triclinic GaS₂ (#2), 2D form, 2-layer | rVV10 | energy of cleavage: 0.36 J/m^2
orthorhombic Fe₇Mn (#65) | SevenNet-l3i5 (machine-learned potential) | volume per atom: 11.3 A^3/atom
tetragonal CrW₈ (#139), (110) surface, 13.2 Å thick | HISS | computed E_gap: 0.00 eV
alpha-PbO2 (Pbcn), (010) surface, 11.9 Å film | r²SCAN | mean nearest-neighbour distance: 2.117 angstrom | film thickness t from the outermost nuclear positions: 10.83 angstrom | shortest interatomic contact: 2.086 angstrom
monoclinic Co₃Ga₂GeSn (#15) | r²SCAN | magnetic moment: 0.23 μ_B/atom
monoclinic Ga₂In₄PSb₅ (#5) | LDA (remark: doubtful: it includes the strain energy of another functional's geometry) | E_mix (ref. In₂GaSb₃ and In₂GaP₃, both C2/m): 4.606 meV per atom
monoclinic IrMg₂Zn₂ (#15), (001) surface, 9.9 Å thick | r²SCAN-L (remark: doubtful: it includes the strain energy of another functional's geometry) | specific surface energy: 1.15 J/m^2
RuPt (R-3m), (11-20) surface, 4.1 Å film | r²SCAN | mean nearest-neighbour distance: 2.591 angstrom | film thickness t from the outermost nuclear positions: 2.704 angstrom | shortest interatomic contact: 2.415 angstrom
Co₃Fe₂, film, in (0001) orientation,, ~10 Å thick ({111} of the parent cubic lattice), outermost Fe replaced by Ru | LDA | magnetic moment: 0.52 μ_B/atom
Ba2Cd (I4/mmm), In substituting for Cd, 1 in 9 | rev-vdW-DF2 | DOS near E_F (about ±0.4 eV): 0.959 states/eV per atom
orthorhombic Mn₂Rh₃Si (#65) | GGA-PBEsol | enthalpy of formation: -0.42 eV per atom
Lu3NbO7 (Cmcm) | HSE | calculated density: 8.726 g/cc | mean nearest-neighbour distance: 2.063 angstrom | length of lattice vector a: 10.39 angstrom | lattice parameter b: 7.246 angstrom | c lattice constant: 7.377 angstrom | mean Lu–neighbor distance (4 nearest neighbors): 2.250 angstrom
monoclinic AlInMgO₄ (#8), Si substituting for Al (Si_Al) (4-fold site), substitution level 1/4 | HSE | computed widest band gap in the vicinity of the Fermi level: 1.822 eV | computed gap between the highest occupied and lowest unoccupied levels: 0.198 eV | net spin magnetisation per cell: 1 μB | highest spin magnetic moment among all atomic sites: 0.169 μB
monoclinic Au₂Cu₅Pd₄ (#12), (100) surface, 6.4 Å thick | r²SCAN | work function: 4.76 eV
Mg15Sb (P-6m2), Cu substituting for Mg (site 2 of 5), 1 in 45 | GGA-PBEsol | ΔE_sub: 0.32 eV
NiAs-type SeTi, (112̄0) surface, 5.0 Å thick | r²SCAN | computed E_gap: 0.00 eV
MnPdNiGa (I-4m2) | GGA-PBEsol | magnetic moment: 1.01 μ_B/atom
Ru₃V, film, in (111) orientation,, thickness ~9 Å, Ni replacing the outermost Ru atoms | MS-B86bl | work function: 4.44 eV
CuFe₂Zr₃, film, in (110) orientation,, around 9 Å in thickness | HSE | work function: 4.02 eV
trigonal CHf₂N₄ (#164), (112̄0) surface, 7.0 Å thick | HSE | computed lowest direct band-gap energy E_dir: 3.163 eV
orthorhombic BaF₄Mg (#63), (010) surface, 21.6 Å thick | GGA-PBEsol | CBM depth below vacuum: 1.66 eV
hexagonal Mn₃SiTa₂ (#194), (101̄0) surface, 8.3 Å thick | GGA-PBEsol | magnetic moment: 0.62 μ_B/atom
monoclinic GePt₃Si₃Ti (#6), neutral Si vacancy (V_Si) (next to 5 Pt, 2 Si and 1 Ti), vs. pure elements, 32 atoms/cell | HSE (remark: doubtful: it includes the strain energy of another functional's geometry) | formation energy E_f: 0.58 eV
hexagonal Ni₂Sn (#194) | MACE-MPA-0 (machine-learned potential) | volume per atom: 14.0 A^3/atom
orthorhombic Sc₂Zn (#62) | r²SCAN-L | DOS near E_F (about ±0.4 eV): 0.809 states/eV per atom
tetragonal AgBO₂ (#122), (110) surface, 4.9 Å thick | HSE | computed lowest direct band-gap energy E_dir: 3.348 eV
hexagonal AgEuP (#194), neutral P vacancy (V_P), vs. pure elements, 24 atoms/cell | GGA-PBEsol | formation energy E_f: 3.03 eV
orthorhombic AuLa₂Mg₄Ni (#38) | GGA-PBEsol | Debye temperature derived from elastic moduli: 250.1 K
monoclinic LiO₂RbZn (#12) | r²SCAN+D3(BJ) | enthalpy of formation: -1.73 eV per atom
tetragonal IrRh₂Zn (#119), neutral Ir on the Rh site (Ir_Rh) (site 1 of 2), 32 atoms per supercell | GGA-PBEsol | DOS near E_F (about ±0.4 eV): 0.780 states/eV per atom
tetragonal Cu₃SiTe₄ (#121), neutral Si vacancy (V_Si), vs. pure elements, 32 atoms/cell | HSE (remark: doubtful: it includes the strain energy of another functional's geometry) | formation energy E_f: 2.80 eV
orthorhombic Pb₂SeTe (#59), neutral Te vacancy (V_Te), 32 atoms per supercell | r²SCAN | mean radial displacement of the defect's first coordination shell (positive outward): -0.132 angstrom | largest displacement of a host atom: 0.511 angstrom